Simulation summary

## hexagonal Ni7Ge (P-6m2, No. 187), +1.2% (0001) biaxial strain
PBEsol results
magnetic moment per atom: 0.3 Bohr magnetons per atom

## rhombohedral Mn2Ag2NiO6 (R-3, No. 148)
HSE06 results
remark: not the ground state
magnetic moment per atom: 0.7 Bohr magnetons per atom

## monoclinic VZrS3Se (Pm, No. 6), +1.5% strain along [010], no Poisson relaxation
vdW-DF results
magnetic moment per atom: 0.2 Bohr magnetons per atom

## monoclinic AuCu3InDy (Cm, No. 8), in the DyAgCu3Au lattice
PBEsol results
magnetic moment per atom: 0.8 Bohr magnetons per atom